Simulation summary

With r2SCAN, we obtain for CaRh₆SiP₃ (P-6m2) an EFG V_zz (P) of -2.14 ×10²¹ V/m² and an asymmetry parameter η of the P EFG tensor of 0.90.